1. CdHgZn2S4 in P-42m, No. 111, Ag replacing Zn (AgZn), sublattice concentration 1/8: r2SCAN substitution energy E_sub 2.43 eV
2. Hf6Zn7 in R-3m, No. 166, (10-11) face, 4.4 Å slab: vdW-DF2 average DOS within approximately ±0.2 eV of the Fermi level 0.883 states/eV per atom
3. CoAu5, slab cut parallel to the (101) plane, thickness ≈ 11 Å, indexed as {331} in the underlying cubic cell: HSE06 E_vac − E_F 4.89 eV
4. CsRbCdSnTe4 in I222: optB86b-vdW (remark: doubtful: it includes the strain energy of another functional's geometry) mixing energy relative to Rb2CdSnTe4 and Cs2CdSnTe4 in the I-42m structure 3.489 meV atom⁻¹